DFT results

With r2SCAN meta-GGA, we obtain for w-Zn₀.₆₇Mg₀.₃₃O:Be with Be at 8.33% of cation sites (0 GPa, Zn₂₈Mg₁₆Be₄O₄₈ quasirandom supercell, single configuration, one polar domain) (remark: not checked against measurements) an elastic constant C11 of 213 GPa, an elastic constant C12 of 119 GPa, an elastic constant C13 of 106 GPa, an elastic constant C33 of 202 GPa and an elastic constant C44 of 48 GPa.

With DFT (PBEsol), we obtain for polar o-HfO₂ with 6.25% of the cations replaced by In and 1.56% of the O sites left vacant as compensation ((111) film, 0% biaxial strain, Hf₃₀In₂O₆₃ SQS cell, single domain, axis 1 = long axis, axis 3 ∥ P (fluorite reference)) (remark: not checked against measurements) an elastic constant C11 of 370 GPa, an elastic constant C22 of 384 GPa, an elastic constant C33 of 385 GPa, an elastic constant C23 of 131 GPa, an elastic constant C13 of 117 GPa and an elastic constant C12 of 148 GPa.

Calculations on Si-alloyed polar Pca2₁ Hf₀.₅Zr₀.₅O₂ with Si on 6.25% of cation sites (zero stress, single Hf₁₅Zr₁₅Si₂O₆₄ SQS, single domain, axis 1 ∥ long axis, axis 3 ∥ P (fluorite reference)) with DFT-LDA (remark: not checked against measurements) yield an elastic constant C11 of 328 GPa, an elastic constant C22 of 351 GPa, an elastic constant C33 of 369 GPa, an elastic constant C23 of 112 GPa, an elastic constant C13 of 101 GPa and an elastic constant C12 of 118 GPa.

With r2SCAN+rVV10, we obtain for polar orthorhombic (Pca21) HfO2 with Mg on 6.25% of the cation sites and Ta on 12.5% of the cation sites (stress-free, one quasi-random Hf26Ta4Mg2O64 cell, single domain, axis 1 the long one and 3 along the polarization as counted from fluorite) (remark: not checked against measurements) an elastic constant C11 of 371 GPa, an elastic constant C22 of 401 GPa, an elastic constant C33 of 393 GPa, an elastic constant C23 of 126 GPa, an elastic constant C13 of 102 GPa and an elastic constant C12 of 141 GPa.